NpFe2Si2 [I4/mmm]
functional: DFT-PBEsol
DOS near EF (about ±0.2 eV): 2.162 states/eV per atom
spin polarization near the Fermi level: 71.17 %
maximum local spin moment: 3.069 Bohr magnetons